Simulation summary

formula	symmetry	functional	result
rhombohedral SrSi(BO3)2	R-3	r2SCAN	EFG V_zz (B) 2.86 ×10²¹ V/m²; B quadrupolar asymmetry parameter η_Q 0.00; absolute value of eQV_zz/h at the boron nucleus 2.80 MHz; highest B NQR frequency 1.40 MHz; EFG V_zz (O) 8.41 ×10²¹ V/m²; O quadrupolar asymmetry parameter η_Q 0.86
trigonal BaRu(AsO4)2	P-3	r2SCAN	site-projected magnetic moment of Ru 1.16 μ_B
triclinic C11H11CdNO5	P-1	r²SCAN+rVV10	distance between the nearest hydrogen and carbon atoms 1.08 Å; distance between the nearest carbon and oxygen atoms 1.25 Å; distance between the nearest nitrogen and carbon atoms 1.33 Å; minimum C–C interatomic distance 1.39 Å; distance between the nearest cadmium and oxygen atoms 2.29 Å
monoclinic CH8CuN2O5P2	C2/c	r²SCAN+rVV10	site-projected magnetic moment of Cu 0.73 μ_B
cubic CsRb2CrH6	Fm-3m	r²SCAN shifted to the HSE06 gap	threshold energy for direct absorption of 10 per micrometer 5.64 eV; direct optical absorption coefficient α at λ = 589 nm 0.00 per μm; limiting efficiency of a 0.5-micrometre-thick solar cell based on the direct absorption spectrum 0.0 %
monoclinic Sc2RuGe2	C2/m	r2SCAN	Sc 3d electron count per atom (filled states) 1.8; centre of gravity of the occupied Sc 3d states with respect to the Fermi energy -2.00 eV; Ru 4d electron count per atom (filled states) 7.5; centre of gravity of the occupied Ru 4d states with respect to the Fermi energy -2.49 eV; Ge 4s electron count per atom (filled states) 1.4; centre of gravity of the occupied Ge 4s states with respect to the Fermi energy -9.20 eV
monoclinic C8H12N6O6	P2_1/c	r²SCAN+rVV10	distance between the nearest hydrogen and nitrogen atoms 1.01 Å; distance between the nearest carbon and oxygen atoms 1.24 Å; distance between the nearest carbon and nitrogen atoms 1.33 Å
NpSe2BrCl	P-1	r²SCAN+rVV10 shifted to the HSE06 gap	n_∞ 2.40; ε_inf 5.76; n at 589 nm 2.29; long-wavelength refractive-index anisotropy 0.184; birefringence at 589 nm 0.670; threshold energy for direct absorption of 1 per micrometer 1.64 eV
triclinic Zn2MnTaO6	P1	r²SCAN+U	O 2p electron count per atom (filled states) 5.1; centre of gravity of the occupied O 2p states with respect to the top of the valence band -3.36 eV
trigonal Ti3FeCo2	P-3m1	r2SCAN	site-projected magnetic moment of Fe 1.44 μ_B
rhombohedral Ca3Mg7Cu2	R-3m	r2SCAN	Ca 3d PDOS at E_F (states/eV/Ca atom) 0.79; Cu 3d PDOS at E_F (states/eV/Cu atom) 0.061
trigonal Y2AgAu3	P-3m1	r2SCAN	energy width ΔE of the hyperbolic window 0.00 eV; ⟨ε_2^inter⟩ (800–2500 nm) 43